First-principles data

| Crystal | System | Method | Remark | Result |
|---|---|---|---|---|
| O_i near the interfaces of HfO2 with a SiO2 interlayer on Si(001) | 0.9 Å into the amorphous HfO2 from interface 2, the first interface of SiO2 with HfO2, bonded to 1 Hf + 1 O + 1 Si at charge 0, bonded to 1 Hf + 2 Si at charge -2, Fermi level at the VBM of Si, against O2 molecules | HISS | one site in one model; includes a wider rearrangement of the stack; the defect moves or rebonds away from this site; not converged with the cell's size; its depth differs with its charge; not checked against measurements | formation energy (q = -2) -0.74 eV |
| O_i near the HfO2/SiO2/Si0.75Ge0.25(001) interface (Si0.75Ge0.25 strained to Si) | 0.9 Å into the amorphous SiO2 from interface 1, the upper (001) face of Si0.75Ge0.25 against SiO2, bonded to 2 Si at charge 0, bonded to 2 Si at charge -2, Fermi level at the VBM of Si0.75Ge0.25, against O2 molecules | DFT (r2SCAN) | one site in one model; the defect moves or rebonds away from this site; not converged with the cell's size; its depth differs with its charge; not checked against measurements | formation energy (q = -2) -3.03 eV |
| SiH2Cl adsorbed on Si-terminated IrSi(011) (axes b < a < c) precovered with 5.1 F per nm² | 1.57 nm² cell | optB88-vdW//rev-vdW-DF2 | the same calculation in rev-vdW-DF2 missed its lab check on clean surfaces | formation energy (gas-phase references: SiH4, HCl, H2) -2.03 eV; adsorption energy relative to that on the clean surface (positive = destabilized) 0.29 eV |
| oxygen interstitial close to the amorphous Al2O3/amorphous In3GaZn2O8 interface | 6.2 Å into the amorphous In3GaZn2O8 from interface 2, bonded to 1 In + 2 O at charge +2, bonded to 2 In + 1 Zn at charge -2, Fermi level at the VBM of amorphous In3GaZn2O8, against O2 molecules | hybrid DFT (HSE06) | one site in one model; the defect moves or rebonds away from this site; its depth differs with its charge; not checked against measurements | formation energy (q = -1) 2.61 eV |
| single Si vacancy in the near-interface region of HfO2 on (001)-oriented Si | 0.3 Å into the Si from interface 2, the lower (001) face of Si against HfO2, at a site bonded to 2 O + 2 Si, Fermi level at the VBM of Si, against Si | HISS | one site in one model; not converged with the cell's size; not checked against measurements | formation energy (q = -3) 7.02 eV |
| interstitial oxygen near the GeO2/Ge(001) heterointerface | 0.6 Å into the amorphous GeO2 from interface 1, bonded to 2 Ge at charge 0, bonded to 2 Ge at charge -2, Fermi level at the VBM of Ge, against O2 molecules | DFT (r2SCAN) | one site in one model; the defect moves or rebonds away from this site; not checked against measurements | formation energy (q = 0) -2.49 eV |
| SiBr(ads) on the mixed Sc–Si termination of ScSi(010) (unit cell edges c < a < b) | - | r2SCAN+rVV10//rev-vdW-DF2 | the same calculation in rev-vdW-DF2 missed its lab check; an adsorbate has partly split; some starts fell apart, so it may be short-lived | formation energy (gas-phase references: SiH4, HBr, H2) -2.22 eV |
| In_Hf near the a-HfO2/a-In2O3 interface | 2.2 Å into the amorphous HfO2 from interface 1, at a site bonded to 6 O, Fermi level at the VBM of amorphous In2O3, against tetragonal In and hcp Hf | HISS | one site in one model; a hybrid's energy for a metal is a doubtful reference; not checked against measurements | formation energy (q = +1) 5.12 eV; formation energy (q = 0) 7.67 eV; formation energy (q = -1) 9.18 eV |
| CH3NCH(ads) on RuAl(110) with Al/Ru termination | - | optB88-vdW//rev-vdW-DF2 | the same calculation in rev-vdW-DF2 missed its lab check | formation energy (gas-phase references: CH4, NH3, H2) 1.29 eV |
| SiH3SiH2 at Ni-terminated Ni2Si(100) (δ phase, b < a < c axis convention) precovered by 2.9 CH2CHCH2 per nm² | 1.05 nm² cell | rev-vdW-DF2 | this method missed its lab check on clean surfaces; the layer rearranges into a higher form than its reference, and a lower one may exist; an adsorbate has partly split | formation energy (reference species: SiH4(g), H2(g)) -1.64 eV |
| Al(CH3)3F adsorbate on D0₂₃-type ZrAl3(110), Al termination | - | optB88-vdW//rev-vdW-DF2 | the same calculation in rev-vdW-DF2 missed its lab check | formation energy taking Al(s), CH4(g), HF(g) and H2(g) as the reference states -1.22 eV |
| atomic N coadsorbed with acetylacetonate on Ir(111) (acac preadsorbed at 3.1 per nm²) | 1.61 nm² cell, acac: acetylacetonate | optB88-vdW//rev-vdW-DF2 | the same calculation in rev-vdW-DF2 missed its lab check on clean surfaces; the layer rearranges into a lower form than its reference; the search may have missed a lower arrangement of the layer | formation energy (reference species: NH3(g), H2(g)) 0.75 eV |
| near-interfacial H_i defect in the a-SiO2/single-layer MoS2 heterostructure | 0.4 Å into the monolayer MoS2 from interface 2, bonded to 1 O at charge +1, bonded to 1 S at charge -1, Fermi level at the VBM of monolayer MoS2, against H2 molecules | HISS | one site in one model; its depth differs with its charge; not checked against measurements | formation energy (q = +1) -0.14 eV |
| Cu(acac) adsorbed on Al/Cu-terminated θ-CuAl2(101) | acac: acetylacetonate | optB88-vdW//rev-vdW-DF2 | the same calculation in rev-vdW-DF2 missed its lab check; some starts fell apart, so it may be short-lived | formation energy taking Cu(s), CH4(g), H2O(g) and H2(g) as the reference states 3.31 eV |
| near-interfacial H_i defect in the a-Al2O3/single-layer MoS2 heterostructure | 5.7 Å into the amorphous Al2O3 from interface 2, bonded to 1 O at charge +1, bonded to 2 Al at charge -1, Fermi level at the VBM of monolayer MoS2, against H2 molecules | r2SCAN+rVV10 | one site in one model; its depth differs with its charge; not checked against measurements | formation energy (q = +1) -1.84 eV |
| O interstitial in amorphous In-Ga-Zn-O (In:Ga:Zn = 2:1:2) | at a site where it rests at charge 0 as a peroxide ion, with O bonded to Ga at 2.12 Å, In at 2.23 Å, and O bonded to Ga at 1.94 Å, Zn at 1.97 Å, Fermi level at the conduction band minimum, against ½O2 | hybrid DFT (HSE06) | a learned potential made the glass; not checked against measurements, and a related check on crystals missed; one site in one model | defect formation energy, q = -2 -0.87 eV |
| SiHI2 on Ru/Si-terminated CsCl-type RuSi(110) precovered with 12.3 O atoms per square nanometre | 0.97 nm² cell | RPBE//rev-vdW-DF2 | the same calculation in rev-vdW-DF2 missed its lab check on clean surfaces; the surface itself rearranges; the layer rearranges into a lower form than its reference; the search may have missed a lower arrangement of the layer; may include a further rebuilding of the surface | formation energy (gas-phase references: HI, SiH4, H2) -0.33 eV; adsorption energy relative to that on the clean surface (positive = destabilized) 1.82 eV |
| SiH3SiH2 adsorbed on Co/Si-terminated CoSi(100) precovered with 1.3 iPr-amd per nm² | 1.56 nm² cell, iPr-amd: N,N'-diisopropylacetamidinate | RPBE//rev-vdW-DF2 | the same calculation in rev-vdW-DF2 missed its lab check on clean surfaces | formation energy (reference species: SiH4(g), H2(g)) -1.13 eV |
| oxygen interstitial close to the amorphous HfO2/amorphous InGaZnO4 interface | 6.1 Å into the amorphous InGaZnO4 from interface 1, bonded to 1 In + 1 O + 1 Zn at charge 0, bonded to 3 Ga + 1 In at charge -2, Fermi level at the VBM of amorphous InGaZnO4, against O2 molecules | DFT (r2SCAN) | one site in one model; not checked against measurements | formation energy (q = 0) 1.09 eV; formation energy (q = -1) 2.61 eV; formation energy (q = -2) 2.87 eV |
| HCO* on Cl-precovered Mo(321), 7.2 Cl nm⁻² | 1.11 nm² cell | optB88-vdW//rev-vdW-DF2 | the same calculation in rev-vdW-DF2 missed its lab check on clean surfaces | formation energy (gas-phase references: CH4, H2O, H2) 0.79 eV; adsorption energy relative to that on the clean surface (positive = destabilized) 0.64 eV |
| cyclo-CH(CH3)CH2N(CH3)2SiO adsorbed on Ni(111) | - | rev-vdW-DF2 | this method missed its lab check | formation energy with respect to gaseous CH4, NH3, SiH4, H2O and H2 1.58 eV |
| SiH3 adsorbed on the Si-terminated NbSi2(10-12) surface pre-covered by 16.3 F nm⁻² | 1.53 nm² cell | RPBE//rev-vdW-DF2 | the same calculation in rev-vdW-DF2 missed its lab check on clean surfaces; the surface itself rearranges; the layer rearranges into a higher form than its reference, and a lower one may exist; the layer has a lower arrangement that the search missed; may include a further rebuilding of the surface | formation energy (reference species: SiH4(g), H2(g)) 1.24 eV; adsorption energy relative to that on the clean surface (positive = destabilized) 1.64 eV |
| interstitial C near the interface of SiO2 on 4H-SiC(11-20) | 2.5 Å into the amorphous SiO2 from interface 2, bonded to 2 O + 1 Si at charge +2, bonded to 2 O + 1 Si at charge -2, Fermi level at the VBM of 4H-SiC, against graphite | HISS | one site in one model; includes a wider rearrangement of the stack; its rebonding leaves an atom further out short of a bond; not checked against measurements | formation energy (q = -1) 6.22 eV; formation energy (q = -2) 9.86 eV |
| Al substituting for Ga near the pseudomorphic Al0.25Ga0.75N/GaN(0001) interface | 3.6 Å into the GaN from interface 1, the Ga face, (0001), of GaN against Al0.25Ga0.75N, at a site bonded to 4 N, Fermi level at the VBM of GaN, against fcc Al and α-Ga | DFT (r2SCAN) | one site in one model; not checked against measurements | formation energy (q = 0) -1.92 eV |